Computed values

Task: estimate the r2SCAN+D3(BJ) result for triclinic C4F12P2 [P-1] (under an applied pressure of 0.5 GPa) (remark: without LO-TO splitting).
Answer: highest zone-center phonon frequency 1188 cm⁻¹

Task: estimate the r2SCAN result for cubic InIrZnZr [F-43m] (remark: without LO-TO splitting).
Answer: highest zone-center phonon frequency 193 cm⁻¹

Task: estimate the r2SCAN result for orthorhombic IrTa [Pnma].
Answer: lattice constant a 5.295 Å, lattice constant b 4.463 Å, lattice constant c 5.495 Å, density 19.09 g/cm³ and mean distance to the nearest neighbour 2.653 Å

Q: What does r2SCAN give for tetragonal Al4GaN5 [I-4]?
A: The density is 3.876 g/cm³, the mean distance to the nearest neighbour is 1.896 Å, the lattice constant a is 6.948 Å, the lattice constant c is 4.396 Å and the mean distance from the N site to its 4 nearest neighbours is 1.903 Å.

Q: What does PBEsol give for BaCoNiSb2 [I-4m2]?
A: The density of states within about 0.2 eV of the Fermi level is 0.953 states/eV per atom, the spin polarisation near the Fermi level is -34.25 % and the largest spin moment on one atom is 0.739 μB.

Task: estimate the r2SCAN+D4 result for monoclinic AgAl4Au4Sr2Zn [C2/m] (under an applied pressure of 2 GPa).
Answer: volume 20.2 Å³ per atom

Q: What does PET-MAD-S 1.6 (machine-learned potential) give for tetragonal CdGa2N4Si [I-42m] (under an applied pressure of 10 GPa)?
A: The volume is 11.0 Å³ per atom.

Q: What does AM05 give for PbB2ZrS5O [P1] (remark: doubtful: it includes the strain energy of another functional's geometry)?
A: The energy of mixing from PbB2ZrO6 and PbB2ZrS6 in the R-3 structure is 2.377 meV/atom.